When one impact of a neutral 25 eV Xe atom on a-SiO2 with F (reconstructed) (perpendicular impact, aimed 0.56 Å laterally from a F atom lying 1.4 Å beneath the top and 0.92 Å from a Si atom 2.3 Å beneath the top, 0 K slab) is calculated with r2SCAN molecular dynamics (remark: not checked against measurements; the total energy wasn't well conserved; the slab is thin for this impact; one trajectory, not a mean; a learned potential made the glass), the kinetic energy of the reflected Xe is 1.84 eV and the share of its energy that the reflected Xe keeps is 7.3 %.